Computed values

SevenNet-0 (machine-learned potential) gives a neutral rhodium vacancy (V_Rh) (14-fold site) in Rh3Ga4 [#166] (28-site supercell, μ_Rh at the Rh-rich limit) a defect formation energy of 1.59 eV.
LDA gives a neutral sulfur vacancy (V_S) (site 2 of 4) in a sheet of Hf3PtS8 (36 atoms/cell) a theoretical widest gap near the Fermi level of 0.770 eV and a theoretical gap between filled and empty levels of 0.770 eV.
optB88-vdW gives rubidium incorporated on the barium sublattice (Rb_Ba) in BaSrBiSbO6 [#146] (substitution level 1/4) (remark: doubtful: it includes the strain energy of another functional's geometry) a substitution energy of 3.88 eV.
HSE06 gives a neutral platinum vacancy (V_Pt) (next to 4 Al and 4 Cu) in Pt4Cu3Al3 [#156] (30 atoms/cell) a density of states within about 0.4 eV of the Fermi level of 0.286 states/eV per atom.